First-principles data

silicon carbide [P63mc], Ti substituting for Si at the (0001) single Shockley-type stacking fault, (4,2) in Zhdanov notation,, 6H polytype, Zhdanov notation read towards the Si face, charge state 0 by PBEsol on r²SCAN geometries (remark: not checked against measurements) -> segregation energy at the site closest to the fault plane (negative = bound) 0.054 eV, minimum segregation energy among sites near the fault, negative if attractive -0.006 eV
*HCOOH + *O → *HCOO + *OH on Mo(111) by harmonic transition-state theory on optB88-vdW//rev-vdW-DF2 (remark: the same calculation in rev-vdW-DF2 missed its lab check on barriers) -> log10 k_fwd (s⁻¹ per site, unit coverages) at 200 °C 12.9, log10 k_fwd (s⁻¹ per site, unit coverages) at 300 °C 12.8, log10 k_fwd (s⁻¹ per site, unit coverages) at 400 °C 12.7, common logarithm of the rate constant of the back reaction in s⁻¹ per site, at 300 °C and unit coverages 8.3
a Ge dangling bond (backed by two Ge and one O) with added OH near the interface of Al2O3 on Ge(001), 0.8 Å into the Ge from interface 1, the upper (001) face of Ge against Al2O3 by r2SCAN (remark: one site in one model; the passivant also bonds to other atoms; this method missed its lab check) -> relaxed O-H bond length, charge 0 0.965 Å, harmonic O-H stretch frequency at charge 0 3769 1/cm, anharmonic ν(O-H), q = 0 3594 1/cm, harmonic O-D bond-stretching wavenumber, charge state q = 0 2744 1/cm, anharmonically corrected O-D stretch wavenumber for charge state 0 2650 1/cm
monoclinic (P21/c) HfO2 with Sc on 3.12% of the cation sites and H on 1.56% of the anion sites, stress-free, one quasi-random Hf31ScO63H cell by PBEsol (remark: not checked against measurements) -> pseudocubic lattice parameter, shortest axis 5.099 Å, intermediate pseudocubic lattice parameter 5.170 Å, long-axis lattice parameter of the pseudocubic cell 5.271 Å
(10-14) MnCl2, reaction Mn(CH3)2* → Mn vacancy + Mn(CH3)2(g) at a top Mn atom (originally bonded to 5 Cl), surface area of 1.58 nm² per cell by HSE06-D3(BJ)//r²SCAN+rVV10 (remark: not checked against measurements; a state may be metastable) -> desorption energy (E_des) of the etch product 1.96 eV
amorphous InGaZnO4 (cooled at 270 K/ps), O atom (neighbours Ga at 1.83 Å (which has 4 O), Ga at 1.85 Å (4 O), Zn at 1.98 Å (5 O); 3.2 Å from the defect) at an O vacancy holding one H (charge +1; as H on metal; the missing O was bonded to 2 In and 2 Zn; nearest metals Zn at 2.0 Å, Zn at 2.0 Å, In at 2.1 Å, Zn at 3.2 Å and Ga at 3.3 Å) by HSE06 ΔSCF on r²SCAN geometries (remark: not checked against measurements; a learned potential made the glass; includes a lasting rearrangement of the glass; without the cell's charged background, about 0.2 eV higher per unit of positive charge) -> ΔBE(O 1s) relative to the O mean in the defect-free film 0.10 eV
wurtzite gallium(III) nitride [P63mc], pair made of B incorporated on the Ga sublattice and Li incorporated on the Ga sublattice, minimum-energy configuration at every charge state by HSE06 (remark: not checked against measurements) -> min eig(Pij), elastic dipole tensor, q = -2, EF − E_VBM = 0 (positive for expansion) -17.3 eV, second-largest principal value of the elastic dipole tensor Pij at q = -2 with the Fermi level at the valence band edge (positive sign for expansion) -13.2 eV, highest principal component of the elastic dipole tensor, P_max (charge state -2, Fermi level at the valence band maximum, positive for expansion of the host) -12.5 eV
gas-phase reaction e + BOF → BF + O⁺ + 2e by PBE0-D3(BJ)//ωB97X-D3(BJ) (remark: not checked against measurements) -> thermochemical threshold at 0 K 21.28 eV
one Sn atom on substrate-free graphene with a hexagonal six-atom vacancy whose 6 undercoordinated edge atoms are exchanged for O by r²SCAN+rVV10 (remark: this method missed its lab check) -> E_ads at the most favorable site, referenced to the isolated atom, positive for binding 0.62 eV, ΔE at the most stable site vs. bulk Sn 2.77 eV, ΔE_min (ref. adatom on pristine sheet) -0.15 eV
reaction of In(OH)F(H2O)–OIn(OH)2(H2O) (model compound for In2O3) with HF and the H3O⁺ ion that cleaves the In–O linkage in water, 3 additional explicit water molecules, 1 M preassociated etchant, incoming ligand binds to the metal first by LC-ωPBE-D3(BJ)/SMD//B3LYP-D4 (remark: this method missed its lab check; includes the metal's uptake of water; the metal may hold too few waters; forms with a further bridge, which can be much lower, were left out) -> reactant-complex free energy at 25 °C, referenced to the free reactants -100.1 kJ mol⁻¹, ΔG of TS1 for In-F bond formation at 25 °C with respect to the separate reactants -84.5 kJ mol⁻¹, intermediate free energy referenced to the free reactants (bond not yet broken, entering group other than water bonded to the metal, 25 °C) -126.3 kJ mol⁻¹, ΔG‡(TS2) with respect to the separated reactants for In–O bond scission at 25 °C -81.3 kJ mol⁻¹, Gibbs free energy of the product complex relative to the separated reactants at 25 °C -91.6 kJ mol⁻¹
gas-phase dissociation TaCl2(OEt) → TaCl2 + OEt by PBE0-D3(BJ)//ωB97X-D3(BJ) (remark: not checked against measurements; a ground state's spin is unsure; a structure keeps a stray imaginary mode) -> 0 K bond dissociation energy 4.84 eV
reaction 1/2 [RhCl3]2(g) + 3/2 HCHO(g) → Rh(s) + 3/2 CO(g) + 3 HCl(g) by RPBE//rev-vdW-DF2 (remark: this method missed its lab check, putting depositions too far uphill) -> ΔE_rxn (electronic) -1.07 eV, ΔG at 200 °C with each gas at 1 bar -2.83 eV, ΔG at 300 °C with each gas at 1 bar -3.14 eV, ΔG at 400 °C with each gas at 1 bar -3.46 eV
gaseous BCl2OCH3 by ωB97X-D3(BJ) -> total dipole moment 2.48 D
gas-phase reaction Si(nPr)4 → SiH(nPr)3 + propene by PBE0-D3(BJ) (remark: not checked against measurements) -> enthalpy of activation at 298 K (one step) 335.6 kJ mol⁻¹, molar entropy of activation for one step at 298 K and 1 bar -3 J/(mol K)
thermal ALD of NbSi2 on Si-terminated NbSi2(10-12) from Nb(CH3)3Cl2, then SiH2I2, doses: 10 Pa for 2 s then 100 Pa for 10 s, with 5 s purges by a mean-field microkinetic model on optB88-vdW//rev-vdW-DF2 (worse than guessing on published processes) (remark: this model missed its lab check; the model has no sink for the precursor's carbon, so any that stays limits growth; some by-products' volatility is assumed; saturation is unsure, as dense layers rebuild the surface; self-limited growth, with solid SiC favoured) -> net number of Nb atoms deposited per unit area per cycle at 200 °C 0.43 atoms/nm², net number of Si atoms deposited per unit area per cycle at 200 °C 0.87 atoms/nm², net number of Nb atoms deposited per unit area per cycle at 300 °C 1.7 atoms/nm², net number of Si atoms deposited per unit area per cycle at 300 °C 3.4 atoms/nm², net number of Nb atoms deposited per unit area per cycle at 400 °C 1.7 atoms/nm², net number of Si atoms deposited per unit area per cycle at 400 °C 3.4 atoms/nm²
clean Ru(0001) surface, reaction [C4H9S]* + AlCl3 → Cl* + [C4H9S]AlCl2* at a full inhibitor layer of butanethiol (bound by BuSH → C4H9S* + ½ H2; 5.7 per nm²), less one molecule per cell,, A = 1.57 nm² per cell by r²SCAN+rVV10 (remark: not checked against measurements) -> reaction energy from the separated reactants to the adsorbed products -1.50 eV
oxidation of the Si–Si bond in the silicon cluster model Si(SiH3)F2-SiH3 by ClO⁻ in aqueous solution, stepwise oxidation mechanism, 3 additional explicit waters, etchant concentration 1 mol/L by LC-ωPBE-D3(BJ)/SMD//B3LYP-D4 (remark: this method missed its lab check) -> reactant-complex free energy at 25 °C, referenced to the free reactants 36.2 kJ mol⁻¹, free energy ΔG of the reaction intermediate referenced to infinitely separated reactants (adduct, 25 °C) -6.3 kJ mol⁻¹, Gibbs energy of the second transition state relative to the separated reactants (Si-O forms, Si-Si breaks and O-Cl breaks, 25 °C) 33.5 kJ/mol, Gibbs free energy of the product complex relative to the separated reactants at 25 °C -496.6 kJ mol⁻¹
substitutional P at a lattice site 2.2 Å below the stepped Ir(211) surface by rev-vdW-DF2 (remark: this method missed its lab check on pure metals; metastable, as the impurity lies over 1 eV lower away from the site) -> E_subst for P replacing Ir, with μ(P) = E(PH3, gas) − (3/2)E(H2, gas) and μ(Ir) = E(solid Ir) per atom 0.37 eV, energy of the impurity at this site relative to the same kind of site 4.6 Å deep (negative means more stable here) -0.70 eV
α-cristobalite SiO2(101) slab terminated by 4.9 single Si–OH groups per nm² of surface, etch step (*CH2)(*O)2SiF + HF(g) + H2O(g) → (*CH2)(*O)SiF2 + *OH + H2O(g) (HF breaking the Si-O back bond, with H2O as the proton's relay; CH2 in place of one of the site's O neighbours), simulation cell of 1.63 nm² by rev-vdW-DF2//r²SCAN+rVV10 (remark: r2SCAN+rVV10 missed its lab check on barriers) -> barrier height ΔE‡ above the adsorbed pre-reaction complex 1.34 eV, transition-state energy relative to the separated reactants 0.13 eV, transition-state energy relative to the adsorbed products 0.37 eV
clean 2×1-reconstructed Si(001) surface, band of the antisymmetric Si-H stretch of SiH2 bonded to Si (one mode per cell) at the reacting site after the step Si2H6(g) → Si2H5* + H* (at the two atoms of one dimer (bare Si and bare Si)), in-plane cell area of 2.4 nm² by PBEsol (remark: not checked against measurements; the product may have lower forms) -> per-cell infrared absorption intensity for light polarized normal to the surface 14 km/mol
initially unpassivated platinum (110) surface with chlorine adsorbed to an areal density of 4.6 atoms/nm², surface area of 0.87 nm² per cell by r²SCAN+rVV10 (remark: its electronic state is in doubt; r2SCAN+rVV10's magnetism here may be an artefact) -> average Bader charge on added Cl atoms coordinated to 2 Pt -0.32 e, mean Cl-Pt bond length for added Cl bonded to 2 Pt 2.369 Å
the gas-phase ligand exchange MoO2I2 + Al(CH3)2Cl → MoO2ClI + Al(CH3)2I by ωB97X-D3(BJ) -> molar reaction entropy ΔrS at T = 298 K and p = 1 bar 7.3 J/(mol K), ΔZPE_rxn 0.3 kJ mol⁻¹
β-Si3N4(0001) terminated with 6.0 OH nm⁻² and 6.0 NH nm⁻², ordered monolayer of the silanetriol C12H28O3Si (O-H* + R-Si(OH)3 → O-Si(OH)2R* + H2O, R = dodecyl), grafting density 4 molecules/nm², 2 per simulation cell by r²SCAN+rVV10 on rev-vdW-DF2 geometries (remark: this kind of calculation missed its lab check; such changes were mostly too negative; the silanes aren't cross-linked) -> work function shift ΔΦ on coating (vacuum-level step, excluding band bending) -1.63 eV
4-layer stack of GaS in AbbA BccB CaaC AbbA stacking, stacking order: bottom → top, anions: uppercase by rev-vdW-DF2 with spin-orbit coupling (remark: not checked against measurements) -> site-averaged electrostatic potential difference φ_2 − φ_1 (layers indexed bottom to top) -8.8 mV, site-averaged electrostatic potential difference φ_3 − φ_2 (layers indexed bottom to top) -16.4 mV, site-averaged electrostatic potential difference φ_4 − φ_3 (layers indexed bottom to top) -23.3 mV